DFT results

When a neutral P vacancy (site 1 of 3) in In7P3As4 in R3m (42-atom cell) is calculated with r²SCAN, the average outward breathing displacement of the defect's nearest neighbours is -0.253 Å and the displacement d_max of the most displaced host atom is 0.582 Å.
We ran r²SCAN on a neutral vacancy on the silver sublattice (VAg) in monoclinic CaYAgS₃ in No. 11 (24-site supercell) and found that its average outward breathing displacement of the defect's nearest neighbours is -0.178 Å and its displacement d_max of the most displaced host atom is 0.403 Å.
When a neutral vacancy on the aluminum sublattice (VAl) in orthorhombic AlBiO₄ in No. 65 (24-site supercell) is calculated with r²SCAN, the average outward breathing displacement of the defect's nearest neighbours is 0.149 Å and the displacement d_max of the most displaced host atom is 0.277 Å.
We ran r²SCAN on a neutral vacancy on the silver sublattice (VAg) (site 3 of 3) in tetragonal Ag₅Cu in No. 123 (24-site supercell) and found that its average outward breathing displacement of the defect's nearest neighbours is -0.081 Å and its displacement d_max of the most displaced host atom is 0.201 Å.
When a neutral niobium-on-tantalum antisite defect (NbTa) (site 2 of 3) in orthorhombic Ta₅Nb₇ in No. 65 (24-site supercell) is calculated with r²SCAN, the average outward breathing displacement of the defect's nearest neighbours is -0.007 Å and the displacement d_max of the most displaced host atom is 0.018 Å.
We ran r²SCAN+D3(BJ) on a neutral vacancy on the iodine sublattice (VI) in trigonal Ca₂PbI₆ in No. 162 (27-site supercell) and found that its average outward breathing displacement of the defect's nearest neighbours is -0.093 Å and its displacement d_max of the most displaced host atom is 0.538 Å.
We ran r²SCAN on a neutral vacancy on the aluminum sublattice (VAl) (site 4 of 5) in rhombohedral Ga₂Al₅As₇ in No. 160 (42-site supercell) and found that its average outward breathing displacement of the defect's nearest neighbours is -0.149 Å and its displacement d_max of the most displaced host atom is 0.162 Å.
We ran r²SCAN on a neutral vacancy on the nitrogen sublattice (VN) (next to 6 Sc) in trigonal YSc₄InN₆ in No. 164 (36-site supercell) and found that its average outward breathing displacement of the defect's nearest neighbours is 0.112 Å and its displacement d_max of the most displaced host atom is 0.113 Å.
When a neutral Ti vacancy in Ti2AlO in P63/mmc (32-atom cell) is calculated with r²SCAN, the average outward breathing displacement of the defect's nearest neighbours is 0.006 Å and the displacement d_max of the most displaced host atom is 0.097 Å.
We ran r²SCAN on a neutral Ta vacancy (site 1 of 2) in Ta3NbCo12 in P-6m2 (48-atom cell) and found that its average outward breathing displacement of the defect's nearest neighbours is -0.143 Å and its displacement d_max of the most displaced host atom is 0.173 Å.
When a neutral Cu vacancy (site 4 of 4) in AuCu7Sn8 in P-3m1 (48-atom cell) is calculated with r²SCAN, the average outward breathing displacement of the defect's nearest neighbours is -0.069 Å and the displacement d_max of the most displaced host atom is 0.088 Å.
When a neutral vacancy on the indium sublattice (VIn) (next to 4 As) in trigonal In₂Ga₂PAs₃ in No. 156 (32-site supercell) is calculated with r²SCAN, the average outward breathing displacement of the defect's nearest neighbours is -0.311 Å and the displacement d_max of the most displaced host atom is 0.352 Å.
When a neutral vacancy on the carbon sublattice (VC) (site 2 of 6) in trigonal Cr₃WMo₂C₆ in No. 156 (48-site supercell) is calculated with r²SCAN, the average outward breathing displacement of the defect's nearest neighbours is 0.014 Å and the displacement d_max of the most displaced host atom is 0.033 Å.
When a neutral vacancy on the aluminum sublattice (VAl) in cubic LiAlSi in No. 216 (48-site supercell) is calculated with r²SCAN, the average outward breathing displacement of the defect's nearest neighbours is 0.250 Å and the displacement d_max of the most displaced host atom is 0.293 Å.
When a neutral vacancy on the nitrogen sublattice (VN) (next to 3 Ti and 1 W) in trigonal TiWN₂ in No. 156 (32-site supercell) is calculated with r²SCAN, the average outward breathing displacement of the defect's nearest neighbours is -0.163 Å and the displacement d_max of the most displaced host atom is 0.284 Å.
When a neutral tungsten-on-niobium antisite defect (WNb) in trigonal NbWCo₄ in No. 164 (36-site supercell) is calculated with r²SCAN, the average outward breathing displacement of the defect's nearest neighbours is -0.018 Å and the displacement d_max of the most displaced host atom is 0.044 Å.
We ran r²SCAN on a neutral Sb-on-Bi antisite in BiSbAs2 in Pm (32-atom cell) and found that its average outward breathing displacement of the defect's nearest neighbours is -0.041 Å and its displacement d_max of the most displaced host atom is 0.074 Å.
We ran r²SCAN on a neutral Ag vacancy (site 2 of 2) in Ag2GaSnSe4 in I-4 (40-atom cell) and found that its average outward breathing displacement of the defect's nearest neighbours is -0.424 Å and its displacement d_max of the most displaced host atom is 0.483 Å.
We ran r²SCAN on a neutral cobalt-on-aluminum antisite defect (CoAl) in tetragonal Fe₂CoAl₄ in No. 139 (28-site supercell) (remark: doubtful) and found that its average outward breathing displacement of the defect's nearest neighbours is -0.006 Å and its displacement d_max of the most displaced host atom is 0.088 Å.
We ran r²SCAN on a neutral vacancy on the germanium sublattice (VGe) (site 2 of 13) in triclinic SnGe₁₃ in No. 1 (28-site supercell) and found that its average outward breathing displacement of the defect's nearest neighbours is -0.209 Å and its displacement d_max of the most displaced host atom is 0.295 Å.
We ran r²SCAN on a neutral vacancy on the magnesium sublattice (VMg) in rhombohedral Mg₃Rh₃Ge in No. 166 (28-site supercell) and found that its average outward breathing displacement of the defect's nearest neighbours is -0.060 Å and its displacement d_max of the most displaced host atom is 0.110 Å.
When a neutral magnesium-on-zinc antisite defect (MgZn) (site 3 of 4) in trigonal MgCdZn₄S₆ in No. 156 (36-site supercell) is calculated with r²SCAN, the average outward breathing displacement of the defect's nearest neighbours is 0.081 Å and the displacement d_max of the most displaced host atom is 0.086 Å.
We ran r²SCAN on a neutral vacancy on the lead sublattice (VPb) (site 1 of 4) in monoclinic Pb₄SnSe₂Te₃ in No. 8 (30-site supercell) and found that its average outward breathing displacement of the defect's nearest neighbours is 0.037 Å and its displacement d_max of the most displaced host atom is 0.434 Å.
When a neutral vacancy on the vanadium sublattice (v_V) (next to 8 Ru) in orthorhombic V₅Ru₆Si in No. 65 (36-site supercell) is calculated with r²SCAN, the average outward breathing displacement of the defect's nearest neighbours is -0.003 Å and the displacement d_max of the most displaced host atom is 0.117 Å.
When a neutral chromium-on-sulfur antisite defect (CrS) (next to 2 Cr, 1 Ga and 1 Mn) in rhombohedral Mn₂Cr₃GaS₈ in No. 166 (28-site supercell) is calculated with PBEsol, the average outward breathing displacement of the defect's nearest neighbours is -0.183 Å and the displacement d_max of the most displaced host atom is 1.073 Å.
We ran r²SCAN on a neutral vacancy on the nitrogen sublattice (VN) in orthorhombic In₅N₂PAs₂ in No. 44 (30-site supercell) and found that its average outward breathing displacement of the defect's nearest neighbours is -0.010 Å and its displacement d_max of the most displaced host atom is 0.562 Å.
We ran r²SCAN on a neutral cadmium-on-thorium antisite defect (CdTh) in rhombohedral ThCdNAs in No. 166 (32-site supercell) and found that its average outward breathing displacement of the defect's nearest neighbours is 0.198 Å and its displacement d_max of the most displaced host atom is 0.209 Å.
When a neutral vacancy on the palladium sublattice (VPd) (next to 4 Cr and 8 Pd) in tetragonal MgCrPd₆ in No. 123 (32-site supercell) is calculated with r²SCAN, the average outward breathing displacement of the defect's nearest neighbours is -0.052 Å and the displacement d_max of the most displaced host atom is 0.076 Å.
When a neutral Pt vacancy in FePtCu2 in P4mm (32-atom cell) is calculated with PBEsol, the average outward breathing displacement of the defect's nearest neighbours is -0.064 Å and the displacement d_max of the most displaced host atom is 0.081 Å.
When a neutral vacancy on the germanium sublattice (VGe) (next to 5 Ge, 1 Hf, 1 Ti and 3 W) in monoclinic HfTiWGe₆ in No. 3 (36-site supercell) is calculated with r²SCAN, the average outward breathing displacement of the defect's nearest neighbours is -0.058 Å and the displacement d_max of the most displaced host atom is 0.416 Å.
When a neutral gold-on-lanthanum antisite defect (AuLa) (site 1 of 3) in orthorhombic La₅Rh₂Au in No. 69 (32-site supercell) is calculated with r²SCAN, the average outward breathing displacement of the defect's nearest neighbours is 0.071 Å and the displacement d_max of the most displaced host atom is 0.267 Å.
We ran r²SCAN on a neutral vacancy on the lead sublattice (VPb) in trigonal CsPbIrH₆ in No. 156 (72-site supercell) and found that its average outward breathing displacement of the defect's nearest neighbours is -0.117 Å and its displacement d_max of the most displaced host atom is 1.573 Å.